Simulation summary

compound  symmetry  system  functional  remark  result
HfZrO4 (hafnium zirconate)  P2_1, no. 4  -  r²SCAN  -  theoretical direct band gap with SOC 4.70 eV
InSe (indium(II) selenide)  R3m, no. 160  -  HSE  -  theoretical single-layer band gap 2.44 eV
Si2Se3S  Cm, no. 8  selenium vacancy, 2a (0.12, 0, 0.35)  r2SCAN+rVV10 with HSE06 band edges  -  charge-state transition level (0/1-) referenced to the VBM 2.72 eV; charge-state transition level (0/1-) under the CBM 0.17 eV
(100) Zr7P4 surface  C2/m, no. 12  terminated by Zr over Zr and ZrP  r²SCAN  -  workfunction 3.4 eV
(010) beta-tin(II) tetraborate surface  -  terminated by Sn (out of SnB2) over 2 O, 2 B (out of SnB2) and O  r²SCAN  -  Δz of surface Sn (positive away from the slab center) -0.35 Å
BaPt  P63/mmc  (10-11) surface, ending in Ba over Pt  r²SCAN  -  workfunction 2.3 eV
Sc2TeS2  Immm  N on S's site, in the growth that favours it most  r2SCAN+rVV10 with HSE06 band edges  further charges may be stable  formation energy in the +1 charge state with the Fermi level at the valence band maximum 1.50 eV; formation energy in the -1 charge state with the Fermi level at the valence band maximum 1.62 eV
wurtzite gallium monophosphide  -  gallium self-interstitial  r2SCAN with HSE06 band edges  further charges may be stable  charge-state transition level (1+/0) referenced to the VBM 2.14 eV; charge-state transition level (1+/0) under the CBM 0.02 eV
(001) Ru2CaAs2 surface  I4/mmm, no. 139  terminated by As over 2 Ru and, on the other side, terminated by Ca over As  r²SCAN  -  surface energy γ̄ (mean of top and bottom surfaces) 0.81 J/m^2; average of the principal surface stresses (mean of both faces, tension positive) 0.5 N/m
(10-10) Cd2YbSb2 surface  P-3m1, no. 164  terminated by Cd (out of CdSb) over Sb (out of CdSb) and Yb  r2SCAN+rVV10  -  γ_surf 0.9 J/m^2
Mn2Co4GaSi  R-3m  (0001) surface, ending in half a plane of Ga over Co  r²SCAN  -  γ_surf 2.7 J/m^2
Zr5MgN6  C2/m, no. 12  -  r²SCAN  -  Mg–N nearest-neighbor distance 2.23 Å; Zr–N nearest-neighbor distance 2.26 Å
MoS2 (moly disulfide)  P6_3/mmc, no. 194  niobium replacing molybdenum  r2SCAN+rVV10 with HSE06 band edges  further charges may be stable; The perfect crystal gains by a distortion that a defect or a carrier set off in another calculation, so it is probably unstable at 0 K, and these numbers are for the undistorted form  charge-state transition level (0/1-) referenced to the VBM 0.44 eV; charge-state transition level (0/1-) under the CBM 1.30 eV
(111) CoSr2SbO6 surface  C2/m, no. 12  terminated by 2 O over O  r2SCAN+U  -  Co magnetic moment (topmost sites, within atomic spheres) 2.69 Bohr magnetons
VSr2N3  C2/c, no. 15  sulfur replacing nitrogen, frac. coords [0.22, 0.34, 0.37], Wyckoff symbol 8f  r2SCAN with HSE06 band edges  further charges may be stable  number of unpaired electrons in the +1 charge state 0.00; number of unpaired electrons in the 0 charge state 1
(0001) CuRh4Sc3 surface  R-3m, no. 166  terminated by Rh over Sc  r²SCAN  -  workfunction 4.1 eV
BaSiO3 (barium metasilicate)  C2/c, no. 15  (110) surface, terminated by a half-occupied layer of Ba over O, O, Ba and Si, from the bulk band edges  HSE  -  electron affinity χ 0.2 eV
Zr3Ca2O8  C2/m, no. 12  zirconium vacancy, 2a (0, 0, 0)  r2SCAN with HSE06 band edges  -  charge-state transition level (3-/4-) referenced to the VBM 2.38 eV; charge-state transition level (3-/4-) under the CBM 3.01 eV
(010) CoNiBi2O6 surface  P2_1/c, no. 14  terminated by O over O and Bi  r²SCAN  -  Δz of surface O (positive away from the slab center) -0.37 Å
BeTlSbCl6  P3, no. 143  -  r2SCAN+rVV10  -  energy above the convex hull 56 meV/atom; cohesive energy of the solid 3.17 eV/atom; volumetric mass density 3.69 g/cm3; formation energy with SOC -1.269 eV/atom
open-framework elemental silicon (Si24)  Cmcm, no. 63  self-trapped hole polaron  r²SCAN  no self-trapped carrier was found  polaron self-trapping energy 0.00 eV
ScBiSr2O6  P2_1/c, no. 14  nitrogen replacing oxygen, 4e site at (0.33, 0.21, 0.04), most favorable growth conditions for the defect  r2SCAN with HSE06 band edges  -  formation energy in the +3 charge state with the Fermi level at the valence band maximum -0.16 eV; formation energy in the +2 charge state with the Fermi level at the valence band maximum 0.94 eV; formation energy in the 0 charge state with the Fermi level at the valence band maximum 4.68 eV; formation energy in the -1 charge state with the Fermi level at the valence band maximum 6.94 eV
Co2AuGe4  R-3m  (10-14) surface, ending in half a plane of Au over Ge  r²SCAN  -  workfunction 4.7 eV
AgIn0.875Ga0.125Se2  I-42d  random alloy  HSE  -  theoretical SOC-corrected band gap 0.94 eV; theoretical band gap bowing parameter 0.14 eV